Computed values

In$_{3}$AlP$_{2}$As$_{2}$ (R3m)
functional: PET-MAD-S 1.6 (machine-learned potential)
cell volume per atom: 25.7 Å³ per atom

CPb$_{3}$ (P$\bar{4}$m2), (001) in-plane biaxial strain of +1%
functional: DFT-PBE
density of states N(E) averaged over approximately E$_{F}$ ± 0.2 eV: 0.550 states/eV per atom
Fermi velocity averaged over the Fermi surface: 6.457 10⁵ m/s
average in-plane stress (tensile positive): 0.594 GPa

HfZrTi$_{2}$O$_{8}$ (C222)
functional: B3LYP
computed smallest direct gap: 4.040 eV

Mg$_{2}$TiSiO$_{6}$ (R3), (10$\bar{1}$0) in-plane biaxial strain of +1.6%
functional: DFT-r2SCAN
average electron effective mass: 2.38 m₀

In$_{6}$PAs$_{5}$ (Cm)
functional: DFT-r2SCAN
cell volume per atom: 28.0 Å³ per atom

Cu$_{4}$BiAs$_{3}$S$_{4}$ (Pm), (001) in-plane biaxial strain of -0.8%
functional: RPBE+D3
remark: doubtful: the average over energy may be far from the value at the Fermi level itself, and can even change the other way
density of states N(E) averaged over approximately E$_{F}$ ± 0.4 eV: 0.122 states/eV per atom

CsRbGe$_{2}$Cl$_{6}$ (Pm), +1.6% uniaxial deformation along [100], cell otherwise fixed
functional: revPBE+D3(BJ)
remark: doubtful
m$_{h}$* (harmonic average over directions): 2.401 m₀

LuPtSn (P$\bar{6}$2m), (0001) in-plane biaxial strain of +1%
functional: DFT-r2SCAN
cell volume per atom: 21.0 Å³ per atom

K2AgBi (Cmcm), -0.75% uniaxial strain along [100]
functional: DFT-PBE
unit-cell parameter a: 10.71 Å
cell parameter along the b axis: 8.489 Å
cell parameter along the c axis: 6.478 Å
theoretical density: 4.457 g/cm3
⟨d$_{NN}$⟩: 3.227 Å
shortest Bi–X distance (X in the first shell): 2.821 Å

NbCoTe$_{2}$, nanosheet, both in-plane lattice constants changed by -2%
functional: MACE-MPA-0 (machine-learned potential)
remark: without LO-TO splitting
highest optical phonon frequency at Γ: 255 cm-1

HfTiIr$_{2}$Si$_{4}$ (Pm), (001) in-plane biaxial strain of +2%
functional: DFT-PBE
density of states N(E) averaged over approximately E$_{F}$ ± 0.2 eV: 0.555 states/eV per atom

Pb3ZrHf2O9 (P4/mmm), at 10 GPa
functional: HSE06@PBE
computed smallest direct gap: 3.479 eV

TiMoN2 (P3m1), -2% biaxial strain in the (0001) plane
functional: DFT-PBE
net spin moment: 0.03 μ_B/atom

KCuO (I4/mmm)
functional: DFT-PBEsol
E$_{f}$: -1.00 eV atom⁻¹

cubic boron phosphide
functional: DFT-PBEsol
orientationally averaged electronic relative permittivity ε$_{r}$,∞: 9.336
mean long-wavelength refractive index: 3.055
birefringence (n$_{e}$ − n$_{o}$): 0.000
measured: electronic permittivity = 8.6 (zincblende), refractive index = 3.34 (at 458 nm, 298 K, Brewster angle)

Al$_{4}$AsSb$_{3}$ (Cmmm)
functional: DFT-PBEsol
cell volume per atom: 20.6 Å³ per atom